Simulation summary

With MACE-MPA-0 (machine-learned potential), we obtain for BiGa2Nb4Rh4Sb in I-4, no. 82 (remark: without LO-TO splitting) a highest-frequency Γ mode without LO–TO splitting of 223 cm^-1.
With GGA-PBEsol, we obtain for Bi3SbSc6Te2 in C2, no. 5 (remark: doubtful: it relaxed to a cell whose proportions differ from the given one's by over 8%) a volume of 25 A^3/atom.
Calculations on CdIn2Se4 in I422 with PET-OMat-S (machine-learned potential) yield a volume of 28 A^3/atom.
Calculations on LaAu2Si2 (lanthanum gold silicide) in I4/mmm, no. 139 with r²SCAN yield a DOS within ~0.2 eV of E_F of 0.381 states/eV per atom, a free-carrier plasma energy averaged over all directions of 5.331 eV, a Drude ħω_p (ab-plane component) of 5.797 eV, a c-axis Drude plasma frequency of 4.247 eV, an orientationally averaged ρλ figure of merit of 14.17 10⁻¹⁶ Ω m² and an ab-plane ρ × λ of 12.19 10⁻¹⁶ Ω m².